DFT results

## MgZnW2O8 in P2
GAM results
remark: doubtful: it includes the strain energy of another functional's geometry
energy of mixing from ZnWO4 and MgWO4 in the P2/c structure: -0.066 meV/atom